First-principles data

| crystal | system | method | remark | result |
|---|---|---|---|---|
| amorphous SiO2 with 4.1 OH per nm² | MoF6 adsorbed on a full inhibitor layer of (dimethylamino)trimethylsilane (bound by SiMe3(NMe2) + H* → SiC3H9* + C2H7N; 2.8 per nm²), less one molecule per cell,, 1.45 nm² cell, gas at 10 Pa | transition-state theory on rev-vdW-DF2//r²SCAN+rVV10 | not checked against measurements; one patch of a glass that a learned potential made; the slab has a lower form; with estimated vibrations | base-10 logarithm of the equilibrium fractional coverage of the intact adsorbate at 400 °C, without reactions -9.9 |
| bare W(110) | tetrakis(dimethylamido)hafnium adsorbed on a full inhibitor layer of ethanol (bound by EtOH → C2H5O* + ½ H2; 6.7 per nm²), less one molecule per cell,, 1.48 nm² cell, gas at 10 Pa | transition-state theory on r²SCAN+rVV10 | not checked against measurements; the reference layer relaxed to a lower form; with estimated vibrations | base-10 logarithm of the equilibrium fractional coverage of the intact adsorbate at 250 °C, without reactions -9.2 |
| amorphous Si3N4 film surface with NH2 and NH site densities of 4.3 and 4.3 nm⁻², respectively | tetrakis(dimethylamido)hafnium adsorbed on a full inhibitor layer of trichloro(propyl)silane (bound by Si(nPr)Cl3 + H* → SiC3H7Cl2* + HCl; 2.6 per nm²), 1.16 nm² supercell, gas pressure 10 Pa | transition-state theory on rev-vdW-DF2//r²SCAN+rVV10 | not checked against measurements; one patch of a glass that a learned potential made; the slab has a lower form; with estimated vibrations | base-10 logarithm of the equilibrium fractional coverage of the intact adsorbate at 250 °C, without reactions -9.5 |
| Ru (0001), bare | (1-ethyl-1,4-cyclohexadiene)(ethylbenzene)ruthenium adsorbed on a full inhibitor layer of trimethoxy(propyl)silane (bound by Si(nPr)(OMe)3 → SiC6H15O3* + ½ H2; 1.9 per nm²), less one molecule per cell,, 1.57 nm² supercell, gas pressure 10 Pa | transition-state theory on rev-vdW-DF2//r²SCAN+rVV10 | not checked against measurements; with estimated vibrations | base-10 logarithm of the equilibrium fractional coverage of the intact adsorbate at 250 °C, without reactions -0.7 |